- reactant complex of the gas-phase protolysis TaH2Cp2F + HF → TaHCp2F2 + H2, 2S+1 = 1: ωB97X-D3(BJ) interatomic distance for the H-H bond made in the reaction 2.71 Å, Mayer bond index for the H-H bond formed by the reaction 0.00